Calculated properties

Compound, Symmetry, Case, Functional, EA [eV]
rhombohedral Cd₄HgSTe₄, R3m, "(11-20)-oriented surface, film thickness 4.5 Å", LDA, 3.69
orthorhombic CdZn₂Te₃, Imm2, "(010)-oriented surface, film thickness 6.6 Å", HSE06, 3.44